A (100) slab of InPt₂Mg (about 8 Å thick ({110} on the underlying tetragonal axes), with Cd for the outermost In) was studied in HSE, where its work function equals 4.11 eV.

Within HSE, the (11-20) surface of Ti2PBi in P63/mmc (9.1 Å film) is found to have a work function of 4.27 eV.

Within TASK, a P_{O} center in a sheet of HPbOI (16.7% P) (remark: doubtful) is found to have a work function of 4.94 eV.

A (101̄0) slab of PtCo₄Fe (about 10 Å thick, with Pd for the outermost Co) was studied in GGA-PBEsol, where its work function equals 4.55 eV.